Simulation summary

* gaseous Cr(CO)5, name: pentacarbonylchromium: PBE0-D3(BJ)//ωB97X-D3(BJ) (remark: not checked against measurements; the double hybrid and the other functionals disagree) vertical electron affinity (VEA) 1.90 eV
* pair of neutral Kr and Bi atoms in vacuum, lowest-energy state found, zero impact parameter, as a function of c.m. collision energy: scalar-relativistic PBE0 (remark: not checked against measurements) distance of closest approach r_0 at E = 300 eV 0.984 angstrom, distance of closest approach r_0 at E = 1000 eV 0.727 angstrom, distance of closest approach r_0 at E = 3000 eV 0.526 angstrom
* amorphous 2:2:1 indium-gallium-zinc oxide, O atom (of a hydroxyl; neighbours In at 2.17 Å (which has 6 O), In at 2.24 Å (6 O), In at 2.28 Å (6 O); H at 0.988 Å; 0.99 Å from the defect) at interstitial H (charge +1; as a hydroxyl; nearest metals In at 2.3 Å, Ga at 2.6 Å, In at 2.6 Å, In at 2.7 Å and Ga at 2.9 Å): r²SCAN with a full core hole (remark: such values missed their lab check; a learned potential made the glass) O K-edge onset energy relative to that of the same atom in the defect-free cell 1.89 eV, shift in the center of gravity of the O K-edge absorption relative to the same atom without the defect 1.01 eV
* gas-phase abstraction Ru(C6H6)(chd) + CH3 → Ru(cyclo[CH2CHCHCHCHCH])(C6H6) + CH4, chd: 1,3-cyclohexadiene: r²SCAN-D4//ωB97X-D3(BJ) (remark: the same calculation in ωB97M-V missed its lab check on transition metals' reaction enthalpies) enthalpy change from reactants to products at 298 K -76.0 kJ/mol
* InSe monolayer on a polar α-In2Se3 monolayer, cells: 1×1 on 1×1, strained to fit: polar layer, polar-layer dipole: away from InSe, contact side: sixfold (CN = 6): rev-vdW-DF2 (remark: not checked against measurements) E_b 17.22 meV Å⁻², interlayer distance between facing atomic planes 2.910 angstrom, step in the planar-averaged electrostatic potential, upper vacuum minus lower -1.017 V
* bare Mo(110), reaction MoO2Cl2 → MoO2Cl* + Cl* at a full inhibitor layer of ethanethiol (bound by EtSH → C2H5S* + ½ H2; 5.9 per nm²), less one molecule per cell,, 1.54 nm² cell, gas at 10 Pa: transition-state theory on optB88-vdW//r²SCAN+rVV10 (remark: not checked against measurements; from a constrained structure, not a true saddle; the adsorbed precursor is ionized, so this holds only at about one per cell; the rate leaves out the wait in a deeper state, so may be far too fast; the top may be a constrained point on the way into the layer; with estimated vibrations) E_a(from adsorbed state, 400 °C) in the Arrhenius rate law 0.00 eV, decadic logarithm of the rate coefficient in s⁻¹ for reaction out of the adsorbed state at 400 °C 12.2
* the aqueous conversion of [Hf(C2H5NO2)(OH)2(H2O)3]²⁺ (pentagonal bipyramidal, singlet, ligand bound by 2 carboxyl O, protonated at amine N) to [Hf(C2H5NO2)(OH)2(H2O)3]²⁺ (octahedral, singlet, ligand bound by 1 carboxyl O, protonated at amine N), ligand, in any protonation state: glycinate: ωB97M-V/SMD//B3LYP-D4 with 12 explicit outer waters and a learned potential's vibrations (remark: not checked against measurements; unsure by about 10 kJ/mol) standard Gibbs energy change (ΔG°, 25 °C) 20.0 kJ/mol
* Si3Ge (P-4m2) doped with phosphorus to 1.5×10²¹ atoms/cm³ (occupying 4.17% of the Si sites), ordered alloy, periodic array of neutral dopants, site beside 4 Si, at the undoped r2SCAN lattice, site symmetry -42m, no spin-orbit coupling: r²SCAN (remark: not checked against measurements; another form is close in energy, and other methods may prefer it) ε_F − ε_c for rigid undoped-host bands at matched electron concentration 0.539 eV, N(E_F) of the undoped host with rigid bands filled to the same electron concentration 7e+21 per eV per cm³
* loss of one Cl atom from adsorbed SiCl3CH3 to the surface, forming SiCl2CH3* and Cl*, on Si-terminated CoSi2(111): rev-vdW-DF2 (remark: this method missed its lab check) activation energy from the adsorbed reactant 1.01 eV, transition-state level on the energy profile, with the gas-phase reactant as zero 0.60 eV
* otherwise clean silicon (001)-(2×1) surface, reaction Cl* + H* → HCl(g) (recombinative desorption) at the two atoms of one dimer (Si-Cl and C-H), periodic surface cell, 2.36 nm²: transition-state theory on r²SCAN+rVV10 (remark: this method missed its lab check on barriers; the products lie above the transition state) decadic logarithm of the kinetic constant for passing over the barrier, k in s⁻¹, at 400 °C -7.6, decadic logarithm of the kinetic constant for passing over the barrier, k in s⁻¹, at 600 °C -2.6, decadic logarithm of the kinetic constant for passing over the barrier, k in s⁻¹, at 800 °C 0.5, decadic logarithm of the kinetic constant for passing over the barrier, k in s⁻¹, at 1000 °C 2.6
* interstitial H near the a-Al2O3/a-In3GaZn2O8 interface, 3.2 Å deep in amorphous Al2O3 measured from interface 1, site bonded to 1 O for charge +1 and to 2 Al + 1 Zn for charge -1, Fermi level at the VBM of amorphous In3GaZn2O8, H2 molecules as reservoir: HISS (remark: one site in one model; not checked against measurements) defect formation energy E_f for q = +1 -3.39 eV, defect formation energy E_f for q = 0 2.58 eV
* diamond cubic elemental silicon, (N_i + Sn_Si) complex, charge 0, spin 1/2, about Cs symmetry, nucleus: Si with 3 Si at 2.34 to 2.37 Å and 1 Sn at 2.64 Å, 5.77 Å from the atom with the most spin: HSE06 (remark: sensitive to the k-mesh; the isotropic part lacks core polarization) ²⁹Si A-tensor principal component of least magnitude -88.7 MHz, intermediate-magnitude principal value of the ²⁹Si hyperfine tensor -89.3 MHz, largest-magnitude principal component of A(²⁹Si) -115 MHz